Computed values

Na3H2F [P-3m1] by r2SCAN meta-GGA -> hull distance 5 meV per atom, atomisation energy per atom 2.63 eV atom⁻¹, calculated density 1.90 g/cm^3
BaYCuCoO5 [P4mm] by r2SCAN+U -> hull distance 0.0 meV per atom, calculated density 6.23 g/cm^3